Computed values

compound  symmetry  case  theory  remark  result
tetragonal lead(II) titanate  P4mm, #99  -  revPBE  -  calculated direct band gap 2.901 eV
Al₄P₃As  R3m, #160  uniaxially strained by -1% along [11̄00]  PBE  doubtful  average electron effective mass 0.33 mₑ
V₂FeAu  P4/mmm, #123  -  PET-OMat-S (machine-learned potential)  -  formation energy 0.02 eV per atom
Hg₅Se₂Te₃  C2, #5  +1.5% isotropic strain within the (001) plane  PBE  -  volume 34.8 A^3/atom